{"compound": "VNi", "space_group": "Pm-3m", "method": "r2SCAN meta-GGA", "crystal density [g/cc]": 7.352, "mean nearest-neighbor separation [Å]": 2.524, "unit-cell parameter a [Å]": 2.915, "average distance from the Ni site to its 8 nearest neighbors [Å]": 2.524}
{"compound": "Hf3TiBi2As2", "space_group": "P-3m1", "system": "P-3m1 ordering, 0% unlike pairs", "method": "r2SCAN meta-GGA", "crystal density [g/cc]": 10.96, "mean nearest-neighbor separation [Å]": 2.713, "unit-cell parameter a [Å]": 3.903, "lattice constant c [Å]": 26.43}
{"compound": "Sr2Ca2AsBiO", "space_group": "I4mm", "method": "HSE06 hybrid DFT", "crystal density [g/cc]": 4.905, "mean nearest-neighbor separation [Å]": 2.765, "unit-cell parameter a [Å]": 4.719, "lattice constant c [Å]": 16.88, "average distance from the As site to its 9 nearest neighbors [Å]": 3.266}
{"compound": "AgIn2Cl7", "space_group": "R-3m", "method": "r2SCAN meta-GGA", "crystal density [g/cc]": 4.051, "mean nearest-neighbor separation [Å]": 2.636, "unit-cell parameter a [Å]": 4.839, "lattice constant c [Å]": 35.51, "mean first-shell distance at the Cl site [Å]": 3.012}
{"compound": "CuF2", "space_group": "Pa-3", "method": "r2SCAN meta-GGA", "crystal density [g/cc]": 5.503, "mean nearest-neighbor separation [Å]": 2.029, "unit-cell parameter a [Å]": 4.967, "average distance from the Cu site to its 6 nearest neighbors [Å]": 2.029, "observed": "CuF2 (P21/c): density = 4.85 g/cm³"}
{"compound": "CaMgZnSi2", "space_group": "I-4m2", "method": "r2SCAN meta-GGA", "crystal density [g/cc]": 3.169, "mean nearest-neighbor separation [Å]": 2.635, "unit-cell parameter a [Å]": 4.258, "lattice constant c [Å]": 10.74, "average distance from the Mg site to its 4 nearest neighbors [Å]": 2.607}
{"compound": "MoRu2Zn", "space_group": "Fm-3m", "method": "r2SCAN meta-GGA", "crystal density [g/cc]": 10.78, "mean nearest-neighbor separation [Å]": 2.629, "unit-cell parameter a [Å]": 6.072, "average distance from the Mo site to its 8 nearest neighbors [Å]": 2.629}
{"compound": "Fe12Ga2SiGe", "space_group": "I4/mmm", "system": "no spin", "method": "DFT (PBEsol)", "crystal density [g/cc]": 8.777, "mean nearest-neighbor separation [Å]": 2.452}
{"compound": "NaCu3S2", "space_group": "R-3m", "method": "r2SCAN meta-GGA", "crystal density [g/cc]": 4.718, "mean nearest-neighbor separation [Å]": 2.441, "unit-cell parameter a [Å]": 3.891, "lattice constant c [Å]": 22.37, "average distance from the S site to its 4 nearest neighbors [Å]": 2.446}
{"compound": "BiSb3S3", "space_group": "R-3m", "method": "r2SCAN+D3(BJ)", "crystal density [g/cc]": 5.897, "mean nearest-neighbor separation [Å]": 2.779, "unit-cell parameter a [Å]": 4.062, "lattice constant c [Å]": 79.26, "mean first-shell distance at the S site [Å]": 2.829}
{"compound": "ZnSc2Zr", "space_group": "P4/mmm", "method": "r2SCAN meta-GGA", "crystal density [g/cc]": 4.815, "mean nearest-neighbor separation [Å]": 2.985, "unit-cell parameter a [Å]": 3.239, "lattice constant c [Å]": 8.103, "average distance from the Zn site to its 12 nearest neighbors [Å]": 3.018}
{"compound": "C8H6Se2", "space_group": "P21/c", "method": "HSE06+D3", "crystal density [g/cc]": 2.125, "mean nearest-neighbor separation [Å]": 1.214, "unit-cell parameter a [Å]": 9.206, "length of lattice vector b [Å]": 5.899, "lattice constant c [Å]": 8.081, "conventional unit cell angle β [degrees]": 112.2}
{"compound": "ZrRuSi", "space_group": "Pnma", "method": "r2SCAN meta-GGA", "crystal density [g/cc]": 7.559, "mean nearest-neighbor separation [Å]": 2.569, "unit-cell parameter a [Å]": 6.510, "length of lattice vector b [Å]": 4.095, "lattice constant c [Å]": 7.265, "average distance from the Zr site to its 16 nearest neighbors [Å]": 3.074}
{"compound": "Cs2LiLuI6", "space_group": "P4/mmm", "system": "P4/mmm ordering, 33% unlike pairs", "method": "HSE06 hybrid DFT", "crystal density [g/cc]": 4.442, "mean nearest-neighbor separation [Å]": 3.147}
{"compound": "LiCo2Si", "space_group": "Fm-3m", "method": "DFT (PBEsol)", "crystal density [g/cc]": 6.436, "mean nearest-neighbor separation [Å]": 2.340, "unit-cell parameter a [Å]": 5.404, "average distance from the Li site to its 8 nearest neighbors [Å]": 2.340}
{"compound": "NaZn2AlSe4", "space_group": "Aem2", "method": "DFT (PBEsol)", "crystal density [g/cc]": 4.233, "mean nearest-neighbor separation [Å]": 2.446, "unit-cell parameter a [Å]": 8.172, "length of lattice vector b [Å]": 7.973, "lattice constant c [Å]": 11.96}
{"compound": "BaRhO3", "space_group": "P63/mmc", "method": "r2SCAN meta-GGA", "crystal density [g/cc]": 6.702, "unit-cell parameter a [Å]": 5.760, "lattice constant c [Å]": 4.971}
{"compound": "Zn3Cu3S5Se", "space_group": "P1", "method": "r2SCAN meta-GGA", "crystal density [g/cc]": 4.585, "mean nearest-neighbor separation [Å]": 2.277, "unit-cell parameter a [Å]": 6.478, "length of lattice vector b [Å]": 6.490, "lattice constant c [Å]": 7.213, "average distance from the Cu site to its 4 nearest neighbors [Å]": 2.280}
{"compound": "GaBiO2", "space_group": "C2/m", "method": "DFT (PBEsol)", "crystal density [g/cc]": 8.938, "mean nearest-neighbor separation [Å]": 2.141, "unit-cell parameter a [Å]": 5.472, "length of lattice vector b [Å]": 3.134, "lattice constant c [Å]": 6.972, "conventional unit cell angle β [degrees]": 105.1}
{"compound": "Mn2CoIn", "space_group": "F-43m", "system": "+3.6% isotropic strain within the (001) plane", "method": "DFT (PBEsol)", "remark": "doubtful", "crystal density [g/cc]": 8.628, "mean nearest-neighbor separation [Å]": 2.611, "shortest bond length from Mn to its first coordination sphere [Å]": 2.611, "largest Mn–ligand distance in the first coordination shell [Å]": 2.611, "out-of-plane strain normal to (001) [%]": -4.048}
{"compound": "CdMgTiSe4", "space_group": "I-4", "method": "r2SCAN meta-GGA", "crystal density [g/cc]": 4.273, "mean nearest-neighbor separation [Å]": 2.464, "unit-cell parameter a [Å]": 5.806, "lattice constant c [Å]": 11.54, "average distance from the Mg site to its 4 nearest neighbors [Å]": 2.576}
{"compound": "Sn2Si3", "space_group": "Imma", "method": "r2SCAN meta-GGA", "crystal density [g/cc]": 4.188, "mean nearest-neighbor separation [Å]": 2.487, "unit-cell parameter a [Å]": 4.128, "length of lattice vector b [Å]": 4.160, "lattice constant c [Å]": 29.71, "average distance from the Sn site to its 4 nearest neighbors [Å]": 2.626}
{"compound": "K2PbF2I4", "space_group": "I4/mmm", "method": "HSE06 hybrid DFT", "crystal density [g/cc]": 4.157, "mean nearest-neighbor separation [Å]": 2.838, "unit-cell parameter a [Å]": 8.251, "lattice constant c [Å]": 9.751, "average distance from the K site to its 12 nearest neighbors [Å]": 3.914}
{"compound": "Sb2MoO6", "space_group": "Aea2", "method": "DFT (PBEsol)", "crystal density [g/cc]": 5.826}
{"compound": "Ti5MoSi2", "space_group": "P-4m2", "method": "DFT (PBEsol)", "crystal density [g/cc]": 5.470, "mean nearest-neighbor separation [Å]": 2.518, "unit-cell parameter a [Å]": 4.907, "lattice constant c [Å]": 4.934, "average distance from the Ti site to its 14 nearest neighbors [Å]": 2.859}
{"compound": "Cd2PbS3", "space_group": "P-3m1", "method": "r2SCAN meta-GGA", "crystal density [g/cc]": 6.565, "mean nearest-neighbor separation [Å]": 2.779, "unit-cell parameter a [Å]": 3.972, "lattice constant c [Å]": 9.776, "average distance from the Cd site to its 6 nearest neighbors [Å]": 2.751}
{"compound": "FeGaSi", "space_group": "C2/m", "method": "DFT (PBEsol)", "crystal density [g/cc]": 6.224, "mean nearest-neighbor separation [Å]": 2.377, "unit-cell parameter a [Å]": 7.381, "length of lattice vector b [Å]": 3.481, "lattice constant c [Å]": 7.367, "conventional unit cell angle β [degrees]": 120.0}
{"compound": "TaNb2Mo8", "space_group": "C2/m", "method": "r2SCAN meta-GGA", "crystal density [g/cc]": 10.57, "mean nearest-neighbor separation [Å]": 2.724, "unit-cell parameter a [Å]": 13.16, "length of lattice vector b [Å]": 4.501, "lattice constant c [Å]": 6.960, "conventional unit cell angle β [degrees]": 120.2}
{"compound": "Sn7Te", "space_group": "Fm-3m", "method": "r2SCAN meta-GGA", "crystal density [g/cc]": 7.130, "mean nearest-neighbor separation [Å]": 3.405, "unit-cell parameter a [Å]": 9.630, "average distance from the Sn site to its 12 nearest neighbors [Å]": 3.405}
{"compound": "CoPtCu6", "space_group": "P-6m2", "method": "r2SCAN meta-GGA", "crystal density [g/cc]": 10.92, "mean nearest-neighbor separation [Å]": 2.551, "unit-cell parameter a [Å]": 5.153, "lattice constant c [Å]": 4.201, "average distance from the Cu site to its 12 nearest neighbors [Å]": 2.574}
{"compound": "Ti2Se3Te", "space_group": "P3m1", "method": "r2SCAN+rVV10", "crystal density [g/cc]": 5.323, "mean nearest-neighbor separation [Å]": 2.607, "unit-cell parameter a [Å]": 3.550, "lattice constant c [Å]": 13.16, "average distance from the Ti site to its 6 nearest neighbors [Å]": 2.629}
{"compound": "Al2Ge2Te7", "space_group": "C2/m", "method": "DFT (PBEsol)", "crystal density [g/cc]": 5.611, "mean nearest-neighbor separation [Å]": 2.725, "unit-cell parameter a [Å]": 7.966, "length of lattice vector b [Å]": 11.91, "lattice constant c [Å]": 7.044, "conventional unit cell angle β [degrees]": 104.6}